DFT results

With r²SCAN, we obtain for an O vacancy near the interface of amorphous HfO2 on amorphous In2O3 (5.4 Å into the amorphous HfO2 from interface 1, at a site bonded to 2 Hf) (remark: one site in one model; shallow levels aren't counted; a nearby site is lower; a lower state of another sort isn't counted; a lower structure may be missing) a stable charge across the gap of amorphous In2O3 of 2 e.